Calculated properties

Cl4 Mn1 (P2/c, no. 13) | r²SCAN+U+rVV10 | NV (300 K): 1.6e+20 cm⁻³ | separation of the two highest valence bands in the VBM spin channel: 0.00 eV | ΔE to VB top of opposite spin: 0.00 eV
Al1 Cu11 Y1 (C2/m, no. 12) | r2SCAN meta-GGA | D(EF): 0.36 per eV per atom
CuSc6Se3S2 (C2/m) | r2SCAN meta-GGA | S NQCC (absolute value): 0.290 MHz | highest S NQR frequency: 0.161 MHz
C10H10ClN3O2S (P-1, no. 2) | r²SCAN+rVV10 shifted to the HSE06 gap | RI at 589 nm (vibration direction 45° from b): 1.58 | refractive index n at 40° from [100] (λ = 589 nm): 1.96 | principal index of refraction at λ = 589 nm with vibration direction 42° from c: 2.54